Computed values

zinc-blende GaP (F-43m), vacancy–Si defect pair (V<sub>Ga</sub>–Si<sub>Ga</sub>), charge 0, Cs symmetry | RPBE at r2SCAN's lattice (remark: the ground state's spin is unsure) | average Si–P bond length (4 bonds of the defect Si, 64-site supercell, single k-point): 2.287 Å